(1-ethyl-1,4-cyclohexadiene)(ethylbenzene)ruthenium adsorbed on a full inhibitor layer of acetylacetone (enol) (bound by Hacac → C5H7O2* + ½ H2; 2.7 per nm²) on Cu (111), bare (1.48 nm² supercell) was studied in transition-state theory on rev-vdW-DF2//r²SCAN+rVV10 (remark: not checked against measurements; with estimated vibrations), where its base-10 logarithm of the rate constant for desorption of the intact molecule in s⁻¹ at 150 °C equals 12.6.

The reaction Ru(EtCp)2 → C14H17Ru* + H* (by C-H scission; Ru(EtCp)2 = bis(ethylcyclopentadienyl)ruthenium) at a full inhibitor layer of butanethiol (bound by BuSH → C4H9S* + H*; 2.5 per nm²) on clean (100) surface of TiC (1.21 nm² supercell) was studied in optB88-vdW//r²SCAN+rVV10 (remark: not checked against measurements), where its ΔE_rxn (separated reactants → adsorbed products) equals 0.46 eV.

The reaction [C3H4F3S]* + Hf(NMe2)4 → NMe2* + [C3H4F3S]Hf(NMe2)3 (Hf(NMe2)4 = tetrakis(dimethylamido)hafnium) at a full inhibitor layer of CF3C2H4SH (bound by CF3C2H4SH → C3H4SF3* + ½ H2; 5.7 per nm²) on Ru (0001), bare (at a gas pressure of 10 Pa, in a 1.57 nm² simulation cell) was studied in transition-state theory on rev-vdW-DF2//r²SCAN+rVV10 (remark: not checked against measurements; a surface atom is drawn up, over an unknown barrier; an inhibitor lifts off the surface, over an unknown barrier; from a constrained structure, not a true saddle; the final products' energy is unknown; with estimated vibrations), where its log10 of the site-normalized net reaction rate in s⁻¹ at 150 °C, with competing channels neglected equals -99.7, its log10 of the site-normalized net reaction rate in s⁻¹ at 250 °C, with competing channels neglected equals -81.9 and its log10 of the site-normalized net reaction rate in s⁻¹ at 350 °C, with competing channels neglected equals -69.8.

MoO2Cl2 adsorbed on a full inhibitor layer of aniline (bound by aniline → C6H6N* + ½ H2; 4.3 per nm²) on clean (110) surface of NiAl (0.92 nm² supercell) was studied in r²SCAN+rVV10 (remark: it binds more strongly between the inhibitors), where its nearest-neighbor distance from the molecule's O to inhibitor H equals 2.50 Å, its z-position of the precursor Mo relative to the top heavy atom of the undisturbed layer equals 2.8 Å and its Bader charge of the adsorbate equals -0.19 e.

Within transition-state theory on r²SCAN+rVV10, the reaction O-H* + Hf(NEtMe)4 → O-Hf(NEtMe)3* + HNEtMe (Hf(NEtMe)4 = tetrakis(ethylmethylamido)hafnium) on (101) surface of α-cristobalite SiO2 with 4.9 single Si-OH groups per nm² (at a gas pressure of 10 Pa, in a 1.63 nm² simulation cell) (remark: this method missed its lab check on sticking probabilities; an upper limit; no saddle was found) is found to have a log10 of the site-normalized net reaction rate in s⁻¹ at 150 °C, with competing channels neglected of 4.1, a log10 of the site-normalized net reaction rate in s⁻¹ at 250 °C, with competing channels neglected of 4.1, a log10 of the site-normalized net reaction rate in s⁻¹ at 350 °C, with competing channels neglected of 4.0 and a log10 of the site-normalized net reaction rate in s⁻¹ at 450 °C, with competing channels neglected of 4.0.

Bis(ethylcyclopentadienyl)ruthenium adsorbed on (0001)-oriented wurtzite ZnO with a hydroxyl-terminated surface carrying 5.6 bridged OH groups/nm² (at a gas pressure of 10 Pa, in a 1.08 nm² simulation cell) was studied in transition-state theory on HSE06-D3(BJ)//r²SCAN+rVV10 (remark: not checked against measurements; the polar slab has an unscreened field), where its log10 of the equilibrium fractional coverage by the intact molecule at 250 °C, ignoring reactions equals -3.3.

Within r²SCAN+rVV10, the reaction Ru(dmbd)(CO)3 → Ru(dmbd)(CO)2* + CO (Ru(dmbd)(CO)3 = tricarbonyl(2,3-dimethylbutadiene)ruthenium) on amorphous Si2N2O surface model with NH2, OH and NH groups at respective areal densities of 1.7, 3.4 and 3.4 nm⁻² (1.18 nm² supercell) (remark: not checked against measurements; its edge-sharing tetrahedra may be unusually reactive; one patch of a glass that a learned potential made; the slab has a lower form) is found to have a ΔE_rxn (separated reactants → adsorbed products) of 0.61 eV, a ΔE, separated reactants → separated products of 0.87 eV and an E_des of the gaseous product of 0.26 eV.

Within ωB97M-V//r²SCAN+rVV10, the reaction MoH(MeCp)(CO)(NO)* + H2 → MoH2(CO)(NO)* + MeCpH on Si(100)-(2×1), with one H on each dimer atom, carrying the product of Mo(MeCp)(CO)2(NO) → Mo(MeCp)(CO)(NO)* + CO (1.18 nm² supercell) (remark: not checked against measurements) is found to have a ΔE, separated reactants → separated products of 3.16 eV and an energy of the separated products relative to the separated reactants, with surface annealing of 2.30 eV.

Within transition-state theory on rev-vdW-DF2//r²SCAN+rVV10, the reaction Hf(NMe2)4 → Hf(NMe2)3* + NMe2* (Hf(NMe2)4 = tetrakis(dimethylamido)hafnium) at a full inhibitor layer of dichlorodimethylsilane (bound by SiMe2Cl2 → SiC2H6* + 2 Cl*; 2.0 per nm²) on W (110), bare (at a gas pressure of 10 Pa, in a 1.48 nm² simulation cell) (remark: not checked against measurements; the inhibitors move aside, over an unknown barrier; the product can fall back, so it assumes a further step that takes 1 s; with estimated vibrations) is found to have a log10 of the site-normalized net reaction rate in s⁻¹ at 150 °C, with competing channels neglected of -10.1, a log10 of the site-normalized net reaction rate in s⁻¹ at 250 °C, with competing channels neglected of -11.6 and a log10 of the site-normalized net reaction rate in s⁻¹ at 350 °C, with competing channels neglected of -12.9.

Within transition-state theory on r²SCAN+rVV10, the reaction C2H5S* → C2H4 + S* + H* at a full inhibitor layer of diethyl sulfide (bound by Et2S → C2H5S* + C2H5*; 2.2 per nm²) on bare TiN(100) (1.78 nm² cell) (remark: this method missed its lab check on layers' densities and losses; with estimated vibrations) is found to have an Arrhenius activation energy Ea,f of the forward step, T = 250 °C of 1.92 eV, a log10(A/s⁻¹) for the forward reaction at 250 °C of 13.5, a log10 of the first-order rate constant of the forward reaction in s⁻¹ at 250 °C of -5.0, a log10 of the rate constant of the reverse reaction in s⁻¹ at 250 °C of 8.8, an Arrhenius activation energy for product desorption into the gas phase at 250 °C of 0.42 eV and a base-10 logarithm of the Arrhenius A factor for release of the gaseous product from the surface, in s⁻¹, at 250 °C of 15.6.

The reaction O-H* + Hf(NMe2)4 → O-Hf(NMe2)3* + HNMe2 (Hf(NMe2)4 = tetrakis(dimethylamido)hafnium) at a full inhibitor layer of dichlorodimethylsilane (bound by SiMe2Cl2 + H* → SiC2H6Cl* + HCl; 3.3 per nm²) on amorphous HfO2 surface with an OH density of 6.7 nm⁻² (1.19 nm² supercell) was studied in HSE06-D3(BJ)//r²SCAN+rVV10 (remark: not checked against measurements; a surface atom is drawn up, over an unknown barrier; one patch of a glass that a learned potential made), where its ΔE_rxn (separated reactants → adsorbed products) equals 0.90 eV and its ΔE, separated reactants → separated products equals 1.25 eV.

Within transition-state theory on optB88-vdW//r²SCAN+rVV10, the reaction Mo(CO)2(NO)* + H2 → MoH(CO)2(NO)* + H* (with that H on an atom that held the fragment) on Cu2O(100) with 5.6 bridging OH per nm² (a model of copper's native oxide), carrying the product of O-H* + Mo(MeCp)(CO)2(NO) → O-Mo(CO)2(NO)* + MeCpH (at a gas pressure of 10 Pa, in a 1.43 nm² simulation cell) (remark: not checked against measurements) is found to have an Ea(from adsorbed state, 250 °C) in the Arrhenius rate law of 1.03 eV, a decadic logarithm of the rate coefficient in s⁻¹ for reaction out of the adsorbed state at 250 °C of 2.7, a log10 of the rate constant of the reverse reaction in s⁻¹ at 250 °C of 2.6 and a log10 of the forward rate per site in s⁻¹ at 250 °C, ignoring the reverse reaction of -7.2.